Computed values

C15 Cr₂Nb (-2.4% uniaxial strain along [110]) was studied in PET-OMat-S (machine-learned potential) (remark: without LO-TO splitting), where its top zone-centre optical mode equals 396 cm⁻¹.
ordered Ga₀.₅Al₀.₅O (R-3m, No. 166) (+1.2% uniaxial strain along [1-100]) was studied in r2SCAN (remark: without LO-TO splitting), where its top zone-centre optical mode equals 722 cm⁻¹.
CdB2SiO6 (R-3) (on the lattice of CdB2GeO6) was studied in PBEsol, where its low-frequency dielectric constant equals 11.5.
AlV₅ (Cmmm, No. 65) (on the lattice of Nb5Al) was studied in r2SCAN, where its lowest ω_opt(Γ) (< 0 if imaginary) equals -67.02 cm⁻¹.
W₃Zr₂N₅ (P-6m2, No. 187) (on the lattice of Ti2W3N5) was studied in r2SCAN, where its nearest-neighbor distance averaged over all atoms equals 2.129 angstrom and its Zr-site bond length averaged over the 6 nearest neighbours equals 2.266 angstrom.
W2Al (I4/mcm) (on the lattice of Nb2Al) was studied in PBEsol, where its electronic density of states near the Fermi level (within about 0.2 eV) equals 0.687 states/eV per atom, its orientationally averaged unscreened plasma frequency equals 3.651 eV, its ab-plane unscreened plasma frequency equals 3.138 eV, its intraband plasma frequency ω_p (E ∥ c) equals 4.506 eV, its directionally averaged resistivity–mean free path product equals 14.65 10⁻¹⁶ Ω m² and its ρ_0λ within the basal plane equals 19.15 10⁻¹⁶ Ω m².
Within PBEsol, AgRuZrMg (P4mm, No. 99) is found to have a directionally averaged resistivity–mean free path product of 14.72 10⁻¹⁶ Ω m², a ρ_0λ within the basal plane of 18.90 10⁻¹⁶ Ω m², a ρλ product along [001] of 10.20 10⁻¹⁶ Ω m², a VRH Poisson's ratio of 0.314, a polycrystalline longitudinal elastic wave velocity v_l of 4.633 km/s and a speed of sound (shear waves, polycrystal) of 2.411 km/s.
Al₄ZrY (F-43m, No. 216) was studied in r2SCAN, where its electronic density of states near the Fermi level (within about 0.2 eV) equals 0.333 states/eV per atom.
Within HISS, InFrSe₂ (R-3m, No. 166) is found to have a calculated lowest direct band-gap energy E_dir of 2.178 eV, a hole conductivity effective mass (directional harmonic mean) of 0.556 m₀, an isotropic shear modulus μ (Hill approximation) of 18.00 GPa, an isotropic Young's modulus in the Voigt–Reuss–Hill (VRH) scheme of 47.21 GPa, an elastic constant C11 of 62.65 GPa and an elastic constant C12 of 35.76 GPa.
In the lab, unstrained TiZnO3 (R-3) shows a band gap of 3.1 eV. TiZnO₃ (Cmc2₁, No. 36) (+3% uniaxial strain along [010], other dimensions held) was studied in HSE06, where its calculated energy band gap equals 3.98 eV.
ordered Ba₀.₂Sr₀.₂Ca₀.₆O (Cm, No. 8) was studied in r2SCAN, where its average bond length from Sr to its 6 closest atoms equals 2.554 angstrom and its average bond length from Ca to its 6 closest atoms equals 2.463 angstrom.
In experiments on ZrZn2 (Fd-3m), the formation enthalpy is -148 kJ/mol (298 K). Within optB86b-vdW, ZrZn2 (P63/mmc) is found to have an enthalpy of formation of -0.25 eV per atom.
Within vdW-DF-cx, LuHTeSe (Pm, No. 6) is found to have an enthalpy of formation of -0.94 eV per atom.
Within PET-OMat-S+D3(BJ) (machine-learned potential), In2Ga2SSe3 (Pm) (-2% biaxial strain in the (001) plane) is found to have an atomic volume of 25.3 A^3/atom.
Mn3Al2Sn (P-3m1) was studied in MACE-MPA-0 (machine-learned potential), where its lowest ω_opt(Γ) (< 0 if imaginary) equals 97.27 cm⁻¹.
φ-AgIn2 (I4/mcm) (-3% biaxial strain in the (110) plane) was studied in HISS (remark: doubtful), where its ΔE vs. the undeformed cell equals 7.194 meV atom⁻¹.